First-principles data

1. sodium copper sulfide NaCu₄S₄ (space group P3̄m1): PBEsol near-Fermi-level density of states (DOS, window half-width ≈ 0.2 eV) 0.254 states/eV per atom
2. intermetallic TaNb₂MoCo₈ (space group P3m1), pressurized to 10 GPa: rev-vdW-DF2 (remark: doubtful) maximum spin magnetic moment on a single atom 0.000 Bohr magnetons
3. Ca₃Fe₂O₄Cl₂ (space group I4/mmm), in the unit cell of Sr₃Fe₂O₄Cl₂: BEEF-vdW calculated band gap 0.0 eV
4. Ga5N2P2As (space group Imm2), -1% uniaxial strain along [010]: r2SCAN maximum first-shell bond length around phosphorus 2.313 angstrom, average lateral strain 0.261 %
5. MnFe3PtNi3 (space group Imm2): vdW-DF2 total magnetic moment per atom 1.6 μB/atom
6. InAl₄N₂P₃ (space group R3m), +2% equibiaxial strain in (0001): HSE06 calculated minimum direct energy gap 0.723 eV, strain energy 9.237 meV per atom, average in-plane stress (tensile positive) 4.092 GPa
7. BiAs₃Se₆ (space group P2₁/m): GW (G0W0 from r2SCAN) calculated band gap 0.9 eV
8. PbZn₄S₃Te₂ (space group I4/mmm): r2SCAN calculated band gap 0.0 eV
9. intermetallic Fe₂Pd₅Ni₃ (space group C2/m): MACE-MPA-0 (machine-learned potential) bulk modulus B 171 GPa
10. MnZnGa4O8 (space group F-43m), -1% biaxial strain in the (111) plane: r2SCAN conduction-band effective mass 0.26 m_0
11. potassium tantalum niobium oxide K₂TaNbO₆ (space group Cm), -1% axial strain in the [001] direction: optB88-vdW (remark: doubtful) hole effective mass mh* harmonically averaged over directions 1.535 m_0
12. intermetallic Pt₆InAl (space group P4/mmm): HSEsol near-Fermi-level density of states (DOS, window half-width ≈ 0.2 eV) 0.536 states/eV per atom
13. CaCd2SSe2 (space group Imm2): r2SCAN transverse sound velocity vt of the polycrystalline aggregate 1.525 km/s, Debye temperature (elastic) 166.2 K
14. Be₂SnGePAs₃ (space group P1), pressurized to 0.5 GPa: r2SCAN50 calculated minimum direct energy gap 3.558 eV
15. TiSi₃TaC₅ (space group P3m1): GAM near-Fermi-level density of states (DOS, window half-width ≈ 0.2 eV) 0.291 states/eV per atom
16. intermetallic MnNi₂Li (space group Fm3̄m), in the unit cell of MnPd₂Li: PBEsol c12 29.05 GPa, c44 51.52 GPa, maximum spin magnetic moment on a single atom 3.544 Bohr magnetons, VRH Poisson's ratio 0.184, polycrystalline longitudinal elastic wave velocity vl 3.802 km/s, transverse sound velocity vt of the polycrystalline aggregate 2.365 km/s
17. Ga₃Al₂P₄Sb (space group R3m), biaxially strained by -2.25% in the (112̄0) plane, cell otherwise fixed: HSE06 calculated minimum direct energy gap 0.712 eV
18. indium gallium aluminum arsenide InGa₃Al₃As₇ (space group R3m): HSE03+SOC V/N 24 Å³/atom
19. Fe3Al (space group Fm-3m), +2% biaxial strain in the (111) plane: SCAN+rVV10 total magnetic moment per atom 1.9 μB/atom; vs measured: unstrained Fe3Al (Fm-3m): saturation moment per atom 1.3 μB
20. Fe3Ni2 (space group P4/mmm): HSE06 near-Fermi-level density of states (DOS, window half-width ≈ 0.2 eV) 0.444 states/eV per atom, spin polarisation near the Fermi level -58.26 %, maximum spin magnetic moment on a single atom 3.208 Bohr magnetons; vs measured: Fe0.6Ni0.4 (alloy, Fm-3m): ordered moment 2.44 μB (polycrystal, for Fe, 298 K, disordered, neutron scattering)
21. scandium bismuth oxide ScBiO₄ (space group Cmmm): r2SCAN hole effective mass mh* harmonically averaged over directions 1.650 m_0
22. cesium thallium chloride Cs₂TlCl₅ (space group I4mm), -1.5% axial strain in the [110] direction: PBEsol hole effective mass mh* harmonically averaged over directions 2.033 m_0, strain energy 0.311 meV per atom, longitudinal stress in uniaxial tension (+) or compression (−) -0.149 GPa
23. MgZnPbTiO6 (space group R3): PET-OMat-S (machine-learned potential) Voigt–Reuss–Hill shear modulus 57.03 GPa, Hill Young's modulus EH 150.4 GPa, c11 240.2 GPa, c12 111.9 GPa, c13 86.81 GPa, c33 203.8 GPa
24. strontium zinc oxide Sr₂ZnO₃ (space group P3̄m1), in the unit cell of Ca₂ZnO₃: HSE06 calculated minimum direct energy gap 5.028 eV
25. Y2Pt4MgGa (space group P-3m1): PET-OMat-S (machine-learned potential) bulk modulus B 115 GPa
26. CsScH2P2O8 (space group P21/c): r2SCAN (remark: without LO-TO splitting) ω_max(Γ) 3616 cm^-1
27. intermetallic Pt₇Co (space group Fm3̄m): PBEsol lowest zone-centre optic mode frequency (negative when imaginary) 76.57 cm^-1
28. zirconium ruthenium iron germanide ZrRuFeGe (space group F4̄3m): WC (remark: doubtful: it includes the strain energy of another functional's geometry) E_f -0.4 eV atom⁻¹
29. strontium calcium magnesium chloride Sr₂CaMgCl₈ (space group Cmmm), -1% equibiaxial strain in (100): MACE-MPA-0 (machine-learned potential) strain energy 1.218 meV per atom, average in-plane stress (tensile positive) -0.666 GPa
30. InPbSb (space group R3m): SOGGA V/N 30 Å³/atom
31. intermetallic MoCo₃ (space group R3̄m), in the unit cell of TaCo₃: r2SCAN total magnetic moment per atom 0.4 μB/atom
32. C₁₃H₆Te₁₂ (space group P1̄): vdW-DF-cx near-Fermi-level density of states (DOS, window half-width ≈ 0.4 eV) 0.121 states/eV per atom